Simulation summary

BaPtPdAl2 [Cmme], Sr substituting for Ba, 1 in 6 by DFT (PBEsol) → substitution energy -0.36 eV
HfPdNiAl [P-6m2, hexagonal], neutral Ni-on-Hf antisite defect (14-fold site), supercell of 32 atoms by r2SCAN meta-GGA → DOS near E$_F$ (about ±0.4 eV) 0.539 states/eV per atom
V$_6$IrAl [Pm-3, cubic], neutral Ir-site vacancy, supercell of 32 atoms by rSCAN → DOS near E$_F$ (about ±0.4 eV) 1.040 states/eV per atom
Sr2HfTe4 [Pbam], (100) surface, 8.2 Å film by HSE06 hybrid DFT → ionisation energy 4.94 eV